r2SCAN meta-GGA predicts that FeIr3 (space group Pmmm) has a largest spin moment within a sphere of 3.12 μB.
r2SCAN meta-GGA predicts that Sr4Ag2O (space group I4/mmm) has a colour CIELAB (L*) of 79, a colour CIELAB (a*) of -15, a colour CIELAB (b*) of 44 and a colour CIELAB (C*) of 47.
r2SCAN meta-GGA gives Ta2WSi2 (space group P4/mbm) an energy of formation of -0.45 eV/atom.
r2SCAN meta-GGA gives Sn3(PO4)F3 (space group R3) a mean electron mass of 1.30 m_e.
r2SCAN meta-GGA predicts that Cr2Rh5Ge (space group Pbam) has a site moments (Cr) of 2.84 μB and a site moments (Ge) of -0.04 μB.
r2SCAN meta-GGA predicts that SrRh2Ga2 (space group Fddd) has a bulk modulus of 87 GPa.
r2SCAN meta-GGA gives Sc4IrPd2Sn (space group R-3m) a reflectance (450 nm) of 37 %, a reflectance (550 nm) of 40 %, a reflectance (633 nm) of 50 % and a reflectance (650 nm) of 52 %.
HSE06 hybrid DFT gives LaAmO4 (space group R-3m) a calculated gap of one spin of 5.63 eV.
r2SCAN meta-GGA predicts that Sc3AgZn2 (space group P4/mmm) has an electrons per atom (filled shells, Sc 3d) of 2.1, a band centre from the Fermi level (filled shells, Sc 3d) of -1.61 eV, an electrons per atom (filled shells, Ag 4d) of 9.7, a band centre from the Fermi level (filled shells, Ag 4d) of -5.37 eV, an electrons per atom (filled shells, Zn 3d) of 9.9 and a band centre from the Fermi level (filled shells, Zn 3d) of -7.24 eV.
r2SCAN+rVV10 gives K2HgSnTe2Se2 (space group Fmm2) a calculated least direct gap of 1.24 eV and a calculated band gap with spin-orbit coupling of 1.14 eV.
r2SCAN+U gives Mn5Si4O14 (space group P-1) a mean electron mass of 19.00 m_e.
r2SCAN+rVV10 gives C12H34Cl2N4O2P2Pt (space group P-1) an elastic constant (C44) of 8.9 GPa, an elastic constant (C55) of 4.7 GPa, an elastic constant (C66) of 7.7 GPa, an elastic constant (C14) of 2.7 GPa, an elastic constant (C15) of -2.3 GPa and an elastic constant (C16) of 4.1 GPa.